{"formula": "CrMoSe2S2", "sg": "P-6m2, no. 187", "xc": "r²SCAN+rVV10", "thermal-conductivity-weighted median phonon mean free path at room temperature from r2SCAN BTE calculations [nm]": 121.9, "relative weight of four-phonon processes in the scattering of heat-conducting phonons at room temperature (r2SCAN Boltzmann transport) [%]": 3.0}
{"formula": "K2NaNi3H9", "sg": "R-3m", "xc": "r²SCAN", "thermal-conductivity-weighted median phonon mean free path at room temperature from r2SCAN BTE calculations [nm]": 34.7, "relative weight of four-phonon processes in the scattering of heat-conducting phonons at room temperature (r2SCAN Boltzmann transport) [%]": 12.0}
{"formula": "GdYH2O2", "sg": "Pmc21, no. 26", "xc": "r²SCAN", "thermal-conductivity-weighted median phonon mean free path at room temperature from r2SCAN BTE calculations [nm]": 124.7, "relative weight of four-phonon processes in the scattering of heat-conducting phonons at room temperature (r2SCAN Boltzmann transport) [%]": 3.3}
{"formula": "ZrNiGe", "sg": "Pnma, no. 62", "xc": "r²SCAN", "thermal-conductivity-weighted median phonon mean free path at room temperature from r2SCAN BTE calculations [nm]": 38.1, "relative weight of four-phonon processes in the scattering of heat-conducting phonons at room temperature (r2SCAN Boltzmann transport) [%]": 5.1, "lattice thermal conductivity enhancement on isotopic purification at room temperature (r2SCAN) [%]": 5.8}
{"formula": "CuAu3Ga2Al2Te8", "sg": "P-4, no. 81", "xc": "r²SCAN", "thermal-conductivity-weighted median phonon mean free path at room temperature from r2SCAN BTE calculations [nm]": 5.6, "isotopically pure average lattice thermal conductivity at room temperature (r2SCAN, BTE) [W m-1 K-1]": 0.39, "relative weight of four-phonon processes in the scattering of heat-conducting phonons at room temperature (r2SCAN Boltzmann transport) [%]": 28.7}
{"formula": "Cs2Hg2ZnSnSb4", "sg": "Pmn21, no. 31", "xc": "r²SCAN", "thermal-conductivity-weighted median phonon mean free path at room temperature from r2SCAN BTE calculations [nm]": 27.4, "relative weight of four-phonon processes in the scattering of heat-conducting phonons at room temperature (r2SCAN Boltzmann transport) [%]": 12.2}
{"formula": "Li2ScMgSnSb", "sg": "P3m1, no. 156", "xc": "r²SCAN", "thermal-conductivity-weighted median phonon mean free path at room temperature from r2SCAN BTE calculations [nm]": 21.4, "relative weight of four-phonon processes in the scattering of heat-conducting phonons at room temperature (r2SCAN Boltzmann transport) [%]": 6.8, "ratio of polycrystalline to single-crystal lattice thermal conductivity for 50 nm grains at room temperature in r2SCAN [%]": 66}
{"formula": "ZnCoS2", "sg": "P-4m2, no. 115", "xc": "r²SCAN", "thermal-conductivity-weighted median phonon mean free path at room temperature from r2SCAN BTE calculations [nm]": 320.6, "relative weight of four-phonon processes in the scattering of heat-conducting phonons at room temperature (r2SCAN Boltzmann transport) [%]": 19.2}
{"formula": "YRh(BO3)2", "sg": "R32, no. 155", "xc": "r²SCAN", "thermal-conductivity-weighted median phonon mean free path at room temperature from r2SCAN BTE calculations [nm]": 31.5, "isotopically pure average lattice thermal conductivity at room temperature (r2SCAN, BTE) [W m-1 K-1]": 5.60, "relative weight of four-phonon processes in the scattering of heat-conducting phonons at room temperature (r2SCAN Boltzmann transport) [%]": 7.3}
{"formula": "Ge2Te3", "sg": "P-31m, no. 162", "xc": "r²SCAN+rVV10", "thermal-conductivity-weighted median phonon mean free path at room temperature from r2SCAN BTE calculations [nm]": 30.6, "relative weight of four-phonon processes in the scattering of heat-conducting phonons at room temperature (r2SCAN Boltzmann transport) [%]": 6.0}
{"formula": "CdMn5Al4As4Se6", "sg": "Pm, no. 6", "xc": "r²SCAN", "thermal-conductivity-weighted median phonon mean free path at room temperature from r2SCAN BTE calculations [nm]": 139.7, "relative weight of four-phonon processes in the scattering of heat-conducting phonons at room temperature (r2SCAN Boltzmann transport) [%]": 19.8}
{"formula": "BaCaFeN2", "sg": "C2/m, no. 12", "xc": "r²SCAN", "thermal-conductivity-weighted median phonon mean free path at room temperature from r2SCAN BTE calculations [nm]": 61.2, "relative weight of four-phonon processes in the scattering of heat-conducting phonons at room temperature (r2SCAN Boltzmann transport) [%]": 4.0}
{"formula": "TaPtAl", "sg": "P63/mmc, no. 194", "xc": "r²SCAN", "thermal-conductivity-weighted median phonon mean free path at room temperature from r2SCAN BTE calculations [nm]": 26.0, "relative weight of four-phonon processes in the scattering of heat-conducting phonons at room temperature (r2SCAN Boltzmann transport) [%]": 22.9}
{"formula": "CdZnSbAs", "sg": "P21/c, no. 14", "xc": "r²SCAN", "thermal-conductivity-weighted median phonon mean free path at room temperature from r2SCAN BTE calculations [nm]": 54.7, "relative weight of four-phonon processes in the scattering of heat-conducting phonons at room temperature (r2SCAN Boltzmann transport) [%]": 16.9}
{"formula": "LaRh3O6", "sg": "Pnma, no. 62", "xc": "r²SCAN", "thermal-conductivity-weighted median phonon mean free path at room temperature from r2SCAN BTE calculations [nm]": 75.0, "relative weight of four-phonon processes in the scattering of heat-conducting phonons at room temperature (r2SCAN Boltzmann transport) [%]": 2.9}
{"formula": "Mg3VS4", "sg": "P-6m2", "xc": "r²SCAN+rVV10", "thermal-conductivity-weighted median phonon mean free path at room temperature from r2SCAN BTE calculations [nm]": 15.8, "relative weight of four-phonon processes in the scattering of heat-conducting phonons at room temperature (r2SCAN Boltzmann transport) [%]": 12.0}
{"formula": "Sn2As5", "sg": "P-1, no. 2", "xc": "r²SCAN", "thermal-conductivity-weighted median phonon mean free path at room temperature from r2SCAN BTE calculations [nm]": 32.8, "relative weight of four-phonon processes in the scattering of heat-conducting phonons at room temperature (r2SCAN Boltzmann transport) [%]": 14.8}
{"formula": "CsRbAl6Ge2Sb4", "sg": "C2/c", "xc": "r²SCAN", "thermal-conductivity-weighted median phonon mean free path at room temperature from r2SCAN BTE calculations [nm]": 28.7, "relative weight of four-phonon processes in the scattering of heat-conducting phonons at room temperature (r2SCAN Boltzmann transport) [%]": 9.0}
{"formula": "Al3CrS6", "sg": "R3, no. 146", "xc": "r²SCAN", "thermal-conductivity-weighted median phonon mean free path at room temperature from r2SCAN BTE calculations [nm]": 32.9, "relative weight of four-phonon processes in the scattering of heat-conducting phonons at room temperature (r2SCAN Boltzmann transport) [%]": 3.4}
{"formula": "Y3RuO6", "sg": "R-3", "xc": "r²SCAN", "thermal-conductivity-weighted median phonon mean free path at room temperature from r2SCAN BTE calculations [nm]": 71.8, "relative weight of four-phonon processes in the scattering of heat-conducting phonons at room temperature (r2SCAN Boltzmann transport) [%]": 3.2, "r2SCAN lattice thermal conductivity to linear CTE ratio κL/α at room temperature [MW/m]": 0.88}
{"formula": "Pb7Mn2Si6O21", "sg": "R32", "xc": "r²SCAN", "thermal-conductivity-weighted median phonon mean free path at room temperature from r2SCAN BTE calculations [nm]": 5.9, "relative weight of four-phonon processes in the scattering of heat-conducting phonons at room temperature (r2SCAN Boltzmann transport) [%]": 20.0}
{"formula": "Ru2TiGe", "sg": "P63/mmc", "xc": "r²SCAN", "thermal-conductivity-weighted median phonon mean free path at room temperature from r2SCAN BTE calculations [nm]": 4.4, "relative weight of four-phonon processes in the scattering of heat-conducting phonons at room temperature (r2SCAN Boltzmann transport) [%]": 13.0, "lattice thermal conductivity enhancement on isotopic purification at room temperature (r2SCAN) [%]": 0.7}
{"formula": "SrZnGaSi5As2", "sg": "P-3m1", "xc": "r²SCAN", "thermal-conductivity-weighted median phonon mean free path at room temperature from r2SCAN BTE calculations [nm]": 37.7, "isotopically pure average lattice thermal conductivity at room temperature (r2SCAN, BTE) [W m-1 K-1]": 13.93, "relative weight of four-phonon processes in the scattering of heat-conducting phonons at room temperature (r2SCAN Boltzmann transport) [%]": 10.6}
{"formula": "Ba2SiSb4", "sg": "C2/m, no. 12", "xc": "r²SCAN", "thermal-conductivity-weighted median phonon mean free path at room temperature from r2SCAN BTE calculations [nm]": 18.7, "relative weight of four-phonon processes in the scattering of heat-conducting phonons at room temperature (r2SCAN Boltzmann transport) [%]": 8.1}
{"formula": "magnesium cobaltite", "sg": "P4122, no. 91", "xc": "r²SCAN", "thermal-conductivity-weighted median phonon mean free path at room temperature from r2SCAN BTE calculations [nm]": 153.1, "relative weight of four-phonon processes in the scattering of heat-conducting phonons at room temperature (r2SCAN Boltzmann transport) [%]": 3.4, "r2SCAN lattice thermal conductivity to linear CTE ratio κL/α at room temperature [MW/m]": 5.19}
{"formula": "Mg3W2Mo3N10", "sg": "P63/mmc, no. 194", "xc": "r²SCAN", "thermal-conductivity-weighted median phonon mean free path at room temperature from r2SCAN BTE calculations [nm]": 107.2, "isotopically pure average lattice thermal conductivity at room temperature (r2SCAN, BTE) [W m-1 K-1]": 85.39, "relative weight of four-phonon processes in the scattering of heat-conducting phonons at room temperature (r2SCAN Boltzmann transport) [%]": 2.0, "lattice thermal conductivity enhancement on isotopic purification at room temperature (r2SCAN) [%]": 23.7}
{"formula": "CdSnP14", "sg": "Pnma, no. 62", "xc": "r²SCAN", "thermal-conductivity-weighted median phonon mean free path at room temperature from r2SCAN BTE calculations [nm]": 23.5, "isotopically pure average lattice thermal conductivity at room temperature (r2SCAN, BTE) [W m-1 K-1]": 3.40, "relative weight of four-phonon processes in the scattering of heat-conducting phonons at room temperature (r2SCAN Boltzmann transport) [%]": 9.0}
{"formula": "Rb2Tl2HgMn5Te8", "sg": "Pba2, no. 32", "xc": "r²SCAN+rVV10", "thermal-conductivity-weighted median phonon mean free path at room temperature from r2SCAN BTE calculations [nm]": 3.5, "relative weight of four-phonon processes in the scattering of heat-conducting phonons at room temperature (r2SCAN Boltzmann transport) [%]": 27.3}
{"formula": "CuVF6", "sg": "P-1, no. 2", "xc": "r²SCAN", "thermal-conductivity-weighted median phonon mean free path at room temperature from r2SCAN BTE calculations [nm]": 11.4, "relative weight of four-phonon processes in the scattering of heat-conducting phonons at room temperature (r2SCAN Boltzmann transport) [%]": 17.4}
{"formula": "CaCoN", "sg": "P42/mmc", "xc": "r²SCAN", "thermal-conductivity-weighted median phonon mean free path at room temperature from r2SCAN BTE calculations [nm]": 25.7, "relative weight of four-phonon processes in the scattering of heat-conducting phonons at room temperature (r2SCAN Boltzmann transport) [%]": 5.6}
{"formula": "ThIrSb", "sg": "Pnma, no. 62", "xc": "r²SCAN", "thermal-conductivity-weighted median phonon mean free path at room temperature from r2SCAN BTE calculations [nm]": 15.3, "relative weight of four-phonon processes in the scattering of heat-conducting phonons at room temperature (r2SCAN Boltzmann transport) [%]": 11.0}
{"formula": "hexagonal nickel selenide", "sg": "P63/mmc, no. 194", "xc": "r²SCAN", "thermal-conductivity-weighted median phonon mean free path at room temperature from r2SCAN BTE calculations [nm]": 9.1, "relative weight of four-phonon processes in the scattering of heat-conducting phonons at room temperature (r2SCAN Boltzmann transport) [%]": 14.5}